Within SCAN+rVV10, the O_F defect (site 1 of 2) in trirutile-type TiLi2F6 (dopant: O, 4.17%) is found to have a total magnetization of the cell of 1 μB and a largest atomic spin magnetic moment of 0.750 μB.
ordered AgIn0.5Ga0.5SeTe(100) surface (space group C2) (9.3 Å thick) was studied in r2SCAN+D4 (remark: doubtful: the cells may differ in a second way, such as a distortion that only some of them made, so their differences needn't come from the stated change), where its CBM depth below vacuum equals 3.79 eV.
Sn2In3Ca3(110) surface (space group Cmcm) (8.7 Å thick) was studied in DFT-PBEsol, where its surface energy σ equals 0.79 J m-2.
Within DFT-HSE06, Al2Fe3(010) surface (space group Fdd2) (12.3 Å thick) (remark: doubtful: the cells may differ in a second way, such as a distortion that only some of them made, so their differences needn't come from the stated change) is found to have an average DOS within approximately ±0.2 eV of the Fermi level of 0.277 states/eV per atom, a spin polarisation near the Fermi level of -20.51 % and a largest atomic spin magnetic moment of 2.916 μB.
Within TASK, the Te_P defect (site 1 of 2) in B7N5P2 (space group R3m) (dopant: Te, 25%) is found to have an average DOS within approximately ±0.4 eV of the Fermi level of 0.070 states/eV per atom.
Within rev-vdW-DF2, ordered Ni5SiSe1.5S0.5 (space group Amm2) is found to have a cell volume per atom of 13.8 Å³/atom.
Cd3HgSe4 (space group Amm2) was studied in HSE12, where its theoretical VBM–CBM gap equals 1.30 eV.
The V_Pd^{0} defect (site 5 of 5) in SnIn3Pd12 (space group P4/mmm) (32-atom supercell, referenced to the pure elements) was studied in DFT-PBEsol, where its formation energy E_f equals 1.20 eV.
Within DFT-r2SCAN, the V_La^{0} defect (next to 3 Au and 10 Zn) in Zn4AuPtLa2 (space group Amm2) (32-atom host supercell) is found to have an average DOS within approximately ±0.4 eV of the Fermi level of 0.523 states/eV per atom.
Within DFT-PBEsol, Ni2Pt5Co2Fe(110) surface (space group P2/m) (4.6 Å thick) is found to have a work function of 5.33 eV.
Within DFT-r2SCAN, the (001) surface of Ni6Cu5Al (space group Immm) (5.3 Å film) is found to have an avg. NN distance r_NN of 2.431 Å, an extent of the slab's atomic coordinates along the surface normal of 3.644 Å and a minimum nearest-neighbour distance of 2.394 Å.
The Br_Se defect (8-fold site) in CmSe2 (space group P4/nmm) (1 in every 16 substituted) was studied in DFT-PBEsol, where its lattice parameter a equals 4.088 Å, its cell parameter along the c axis equals 8.251 Å, its average of the 8 shortest interatomic distances from the doping site equals 3.065 Å and its lattice volume change on a per-atom basis equals 1.226 %.
ordered PbSnSe0.5Te1.5(10-10) surface (space group R-3m) (5.1 Å thick) was studied in DFT-HSE06, where its theoretical minimum direct band gap equals 1.008 eV.
Within MACE-MPA-0 (machine-learned potential), CrLaAs2 (space group R-3m) (remark: without LO-TO splitting) is found to have a top zone-centre optical mode of 228 1/cm.
Within r2SCAN+rVV10, PtTeSeS3 (space group P-1) is found to have a cell volume per atom of 22.6 Å³/atom.
Within GAM, Ca6SO2Cl6 (space group P-31m) (remark: doubtful: it includes the strain energy of another functional's geometry) is found to have an enthalpy of formation of -2.19 eV/atom.
IrCs2Cl4Br2(100) surface (space group I4/mmm) (11.1 Å thick) was studied in HSE12, where its largest atomic spin magnetic moment equals 0.702 μB.
Within MACE-MPA-0 (machine-learned potential), PtCs3O4(100) surface (space group I4/mmm) (10.1 Å thick) is found to have a surface energy σ of 0.41 J m-2.
CrMo8W2(100) surface (space group C2/m) (7.6 Å thick) was studied in MS1, where its average DOS within approximately ±0.2 eV of the Fermi level equals 0.914 states/eV per atom.
Within DFT-PBEsol, the Ni_Zn defect in InZnCa (space group P31m) (1 in every 9 substituted) is found to have a substitution energy of 0.37 eV.
Within DFT-PBEsol, the Fe_Mo defect in Mo2WTiSi8 (space group P4/mmm) (1 in every 8 substituted) is found to have a substitution energy of 1.21 eV.
A sheet of YbOBr (space group P4/nmm) (1L) was studied in r2SCAN+D4, where its enthalpy of formation equals -2.77 eV/atom.
Within DFT-r2SCAN, the Ag_Ni defect (next to 3 Al, 1 Cu, 3 Ni and 4 Ti) in Al2CuNi3Ti2 (space group P3m1) (1 in every 12 substituted) is found to have a substitution energy of 1.56 eV.
Cl substituting for O in GdVO4 (space group I41/amd) (1 in 24) was studied in DFT-HSE06 (remark: doubtful), where its theoretical maximum gap around the Fermi energy equals 2.624 eV.
The As_Sb defect (5-fold site) in BiRh4Sr2Sb3 (space group C222) (1 in every 9 substituted) was studied in DFT-r2SCAN, where its substitution energy equals -0.05 eV.
Within DFT-r2SCAN, the Zr_Nb defect (site 3 of 3) in Nb3CaO8 (space group P1) (1 in every 9 substituted) is found to have a lattice parameter a of 3.931 Å, a b-axis lattice constant of 6.857 Å, a cell parameter along the c axis of 6.975 Å, an average of the 6 shortest interatomic distances from the doping site of 2.116 Å and a lattice volume change on a per-atom basis of 0.607 %.
ZnCdHg3S2Te3 (space group Pm) was studied in Stillinger-Weber (force field), where its bulk modulus equals 52 GPa.
The V_N^{0} defect in InSc2N (space group Cmcm) (32-atom supercell, referenced to the pure elements) was studied in DFT-PBEsol, where its formation energy E_f equals 4.48 eV.
ordered Cd0.25Zn0.75Se0.75Te0.25(11-20) surface (space group P3m1) (4.1 Å thick) was studied in DFT-r2SCAN, where its theoretical minimum direct band gap equals 3.020 eV.
The Pt_Pd defect (next to 4 Cu, 5 Pd and 3 Y) in Cu5Pd5Y2 (space group Pmmm) (1 in every 10 substituted) was studied in r2SCAN+rVV10, where its substitution energy equals -0.36 eV.
Within HISS, NiCoTi2Ge2 (space group Pmc21) is found to have a cell volume per atom of 13.3 Å³/atom.
The S_O defect in FeLa2LiO6 (space group R-3) (1 in every 24 substituted) was studied in r2SCAN+rVV10 (remark: not the ground state; doubtful: it includes the strain energy of another functional's geometry), where its substitution energy equals 3.88 eV.